First-principles data

monoclinic Ga<sub>2</sub>Te<sub>3</sub> (Cc, No. 9) / HSE06 hybrid DFT / calculated min. direct gap 1.59 eV / calculated band gap including spin-orbit coupling 1.16 eV / mass density 5.39 g cm⁻³ / energy above the lowest-energy combination of other phases -2 meV per atom [lab value: Ga2Te3 (F-43m): band gap = 1.1 eV (298 K); Ga2Te3 (cubic, F-43m): density = 5.57 g/cm³ (298 K)]
monoclinic Sc<sub>2</sub>Ti<sub>2</sub>O<sub>7</sub> (C2/m, No. 12) / r²SCANh / calculated min. direct gap 5.31 eV / mass density 3.46 g cm⁻³ / energy above the lowest-energy combination of other phases 10 meV per atom
monoclinic Ba<sub>2</sub>CoO<sub>4</sub> (P2<sub>1</sub>/c, No. 14) / HSE06 hybrid DFT / calculated min. direct gap 3.08 eV
PbS (Cmcm) / HSE06+D3 / calculated min. direct gap 1.61 eV / mass density 8.08 g cm⁻³ / energy above the lowest-energy combination of other phases 15 meV per atom [lab value: PbS (Fm-3m): density = 7.596 g/cm³ (300 K); PbS (rocksalt, Fm-3m): smallest direct gap = 0.41 eV (300 K)]
monoclinic Fe<sub>2</sub>MoO<sub>4</sub> (Cm, No. 8) / r2SCAN meta-GGA / calculated min. direct gap 0.11 eV
orthorhombic Mg<sub>2</sub>CdZnS<sub>4</sub> (Pmn2<sub>1</sub>, No. 31) / r²SCAN+rVV10 / calculated min. direct gap 2.98 eV
triclinic SrNiZr<sub>7</sub>O<sub>16</sub> (P1, No. 1) / r²SCAN0 / calculated min. direct gap 5.97 eV / mass density 5.54 g cm⁻³ / energy above the lowest-energy combination of other phases 80 meV per atom
tetragonal Ca<sub>9</sub>Sn<sub>3</sub>O<sub>2</sub> (P4/mmm, No. 123) / r²SCAN+rVV10 / calculated min. direct gap 0.27 eV / calculated band gap including spin-orbit coupling 0.15 eV
orthorhombic Sr<sub>2</sub>Sb<sub>2</sub>S<sub>5</sub> (Pca2<sub>1</sub>, No. 29) / HSE06 hybrid DFT / calculated min. direct gap 1.83 eV / calculated band gap including spin-orbit coupling 1.80 eV
MgFe2Ti2Sn(PO4)6 (R3) / r²SCAN+U / calculated min. direct gap 1.78 eV / calculated band gap including spin-orbit coupling 1.73 eV
orthorhombic Cd(SH)Br (Pmn2<sub>1</sub>, No. 31) / HSE06 hybrid DFT / calculated min. direct gap 3.03 eV / calculated band gap including spin-orbit coupling 2.89 eV
Ag8Mg3Ga4WF28 (Pm) / HSE06 hybrid DFT / calculated min. direct gap 1.07 eV
tetragonal Ag<sub>2</sub>CdSnTe<sub>4</sub> (I-42m, No. 121) / HSE06 hybrid DFT / calculated min. direct gap 0.59 eV
monoclinic Sr<sub>3</sub>Ga<sub>2</sub>As<sub>4</sub> (C2/c, No. 15) / HSE06 hybrid DFT / calculated min. direct gap 1.46 eV
tetragonal Al<sub>4</sub>C<sub>2</sub>SeS (I-4, No. 82) / HSE06 hybrid DFT / calculated min. direct gap 2.28 eV / calculated band gap including spin-orbit coupling 2.24 eV
monoclinic LiMnI<sub>4</sub> (P2<sub>1</sub>/c, No. 14) / HSE06 hybrid DFT / calculated min. direct gap 0.85 eV
tetragonal In<sub>2</sub>AlP<sub>3</sub> (I-4m2, No. 119) / HSE06 hybrid DFT / calculated min. direct gap 2.16 eV
rhombohedral BaPbF<sub>6</sub> (R-3m, No. 166) / HSE06 hybrid DFT / calculated min. direct gap 5.52 eV / calculated band gap including spin-orbit coupling 5.56 eV / mass density 5.88 g cm⁻³ / energy above the lowest-energy combination of other phases -38 meV per atom
rhombohedral Bi<sub>3</sub>AsSe<sub>3</sub> (R3m, No. 160) / HSE06 hybrid DFT / calculated min. direct gap 0.10 eV / calculated band gap including spin-orbit coupling 0.18 eV
tetragonal ZnIn<sub>2</sub>SnAs<sub>4</sub> (I-42m, No. 121) / HSE06 hybrid DFT / calculated min. direct gap 0.56 eV
orthorhombic MgIn<sub>2</sub>GeN<sub>4</sub> (Pmn2<sub>1</sub>, No. 31) / HSE06 hybrid DFT / calculated min. direct gap 2.18 eV / calculated band gap including spin-orbit coupling 2.18 eV
tetragonal Ru<sub>2</sub>Ge<sub>3</sub> (P-4c2, No. 116) / HSE06 hybrid DFT / calculated min. direct gap 0.77 eV [lab value: band gap = 0.34 eV (tetragonal (high-temperature), high-temperature phase, from resistivity, resistivity vs temperature)]
tetragonal Ag<sub>2</sub>CdSiO<sub>4</sub> (I-4, No. 82) / HSE06 hybrid DFT / calculated min. direct gap 2.23 eV / calculated band gap including spin-orbit coupling 1.24 eV
defect chalcopyrite HgGa<sub>2</sub>Te<sub>4</sub> (I-4, No. 82) / HSE06 hybrid DFT / calculated min. direct gap 1.48 eV / calculated band gap including spin-orbit coupling 1.16 eV / mass density 6.16 g cm⁻³ / energy above the lowest-energy combination of other phases -21 meV per atom [lab value: density = 6.481 g/cm³ (tetragonal defect chalcopyrite type, X-ray density)]